Calculated properties

MgTiRh in #129 / r2SCAN / ħω_p,a: 3.7 eV / ωp (E ∥ c): 2.3 eV
KNdGeS4 in #4 / r²SCAN+rVV10 and r²SCAN (remark: signs depend on the cell's orientation) / piezoelectric modulus e14: -0.01 C/m² / piezoelectric modulus e16: -0.05 C/m² / piezoelectric modulus e21: 0.15 C/m² / piezoelectric modulus e22: 0.49 C/m² / piezoelectric modulus e23: -0.10 C/m² / piezoelectric modulus e25: -0.01 C/m²
FeRuO4 in #109, at 300 K / r²SCAN+U / phonon frequency at which cumulative κ_lat reaches 50% of the total: 86 cm⁻¹ / phonon frequency at which cumulative κ_lat reaches 90% of the total: 203 cm⁻¹
Ba2LaFeO6 in Fm-3m / r²SCAN+U and HSE06 / maximum polar LO phonon wavenumber: 663 cm⁻¹
Sc2GeS4 in #62, electron carriers / HSE06 + SOC / maximum power factor per unit relaxation time (PF/τ) at 300 K: 11 ×10¹⁰ W/(m K² s) / maximum power factor per unit relaxation time (PF/τ) at 600 K: 28 ×10¹⁰ W/(m K² s) / maximum power factor per unit relaxation time (PF/τ) at 900 K: 41 ×10¹⁰ W/(m K² s)
P in P-3m1 / r²SCAN and r²SCAN+rVV10 / ε(0): 8.8; vs measured: P (yellow, I-43m): static permittivity = 4.1 (298 K)
BaBeSiO4 in #8 / r2SCAN (remark: without LO-TO splitting) / top zone-centre optical mode: 977 cm⁻¹
Mg3ZnV8O16 in #5 / r²SCAN+U / maximum phonon frequency: 694 cm⁻¹ / maximum ωLO(Γ): 692 cm⁻¹ / phonon band center: 393 cm⁻¹ / Debye temperature θD from the average phonon frequency: 754 K / largest gap in the phonon spectrum: 29 cm⁻¹ / zero-point energy: 73.1 meV per atom
ScFeSi in Pnma / r2SCAN / vib. free energy (50 K): 44 meV per atom / vib. free energy (100 K): 43 meV per atom / vib. free energy (200 K): 31 meV per atom / vib. free energy (298 K): 10 meV per atom / vib. free energy (600 K): -95 meV per atom / vib. free energy (1000 K): -293 meV per atom
Ta3AlC2 in #194 / r2SCAN / mean on-site interatomic force constant (IFC) for Ta: 311 N/m / mean on-site interatomic force constant (IFC) for Al: 116 N/m / mean on-site interatomic force constant (IFC) for C: 299 N/m
Mg4Se3S in #31 / r²SCAN+rVV10 and r²SCAN (remark: signs depend on the cell's orientation) / piezoelectric modulus e15: 0.17 C/m² / piezoelectric modulus e24: 0.17 C/m² / piezoelectric modulus e31: 0.22 C/m² / piezoelectric modulus e32: 0.23 C/m² / piezoelectric modulus e33: -0.52 C/m²
MgNiMn3O8 in #166, at 300 K / r²SCAN+U / median mean free path (MFP) of heat-conducting phonons: 64 nm / v_median of heat-carrying phonons: 4.3 km/s / median lifetime of heat-carrying phonons: 12 ps